| compound | space group | system | functional | remark | surface energy [J/m²] |
|---|---|---|---|---|---|
| AuTa3 | P4/mmm | (110) surface, 9.5 Å thick layer | r2SCAN+rVV10 | doubtful: it includes the strain energy of another functional's geometry | 2.52 |